intermetallic Pd7Cu5 (C2/m, monoclinic) by HSE (remark: doubtful: it includes the strain energy of another functional's geometry) => heat of formation -0.15 eV per atom
ordered Sn0.4Ge0.3Si0.3 (Imm2, orthorhombic) by LDA => heat of formation 0.10 eV per atom
Cd2OSe (I-42d, tetragonal) by r²SCAN => heat of formation -0.93 eV per atom
HfSbTe (Immm, orthorhombic) by r²SCAN => heat of formation -0.73 eV per atom
intermetallic MnAu3 (I4/mmm, tetragonal) by GGA-PBEsol => heat of formation -0.04 eV per atom
ordered AlP0.5As0.5 (I-42d, tetragonal) by GGA-PBEsol => heat of formation -0.51 eV per atom
CoNi2B (P1) by HSE (remark: doubtful: it includes the strain energy of another functional's geometry) => heat of formation -0.15 eV per atom
zirconium molybdenum tungsten nitride (Zr6MoWN12) (Cm, monoclinic) by SCAN+rVV10 (remark: doubtful: it includes the strain energy of another functional's geometry) => heat of formation -1.49 eV per atom